First-principles data

* MnFeCo (I4mm, #107): r2SCAN magnetic moment 2.64 μ_B/atom
* BaCaNi3Ge2(001) surface (Pmma, #51), ISPIN = 1: r2SCAN surface formation energy 0.83 J/m2
* Ti2SnO6 (P2/c, #13): r2SCAN+rVV10 formation energy per atom -2.89 eV atom⁻¹
* Ba2HfNbTe6 (Cm, #8): r2SCAN volume per atom 35.0 Å^3/atom
* NaAgO2 (C2/m, #12): r2SCAN crystallographic density Dx 5.24 g/cm^3, cohesive energy 3.20 eV atom⁻¹
* Sr3YScAs4 (Cmc2_1, #36): r2SCAN formation energy per atom -1.38 eV atom⁻¹
* La2Zn2BN3 (Cmcm, #63): r2SCAN volume per atom 14.8 Å^3/atom
* Bi2InTe3 (R-3m, #166): r2SCAN+rVV10 crystallographic density Dx 7.02 g/cm^3, formation energy ΔEcp relative to the most competing phases 42 meV/atom, cohesive energy 2.80 eV atom⁻¹, N(EF) 0.12 per eV per atom